Simulation summary

[HSE06] orthorhombic NbMo (space group Imma, #74): volume = 16.4 Å³ per atom
[PET-OMat-S (machine-learned potential)] TiWSi4 (space group F222): lowest optical phonon at the zone centre (negative if imaginary) = 170.4 cm⁻¹